Calculated properties

According to DFT-r2SCAN, Sc2NiIr5B2 (P4/mbm) (no spin) has a volumetric mass density of 14.41 g/cc, a cohesion energy of 6.81 eV per atom and a Fermi-level density of states of 0.575 per eV per atom.
At the r2SCAN+rVV10 level, stannite-type CdCu2SnTe4 shows a volumetric mass density of 6.06 g/cc, an energy above the convex hull of competing phases of 13 meV atom⁻¹ and a cohesion energy of 3.11 eV per atom. In the lab, it shows a density of 6.1318 g/cm³ (tetragonal, calculated from lattice parameters, X-ray diffraction).
At the DFT-r2SCAN level, BaCuS3 (P21/c) shows a volumetric mass density of 4.01 g/cc, an energy above the convex hull of competing phases of 105 meV atom⁻¹ and a cohesion energy of 3.97 eV per atom.
At the DFT-r2SCAN level, In2TeS4 (I4/m) shows a volumetric mass density of 4.31 g/cc, an energy above the convex hull of competing phases of 47 meV atom⁻¹ and a cohesion energy of 3.20 eV per atom.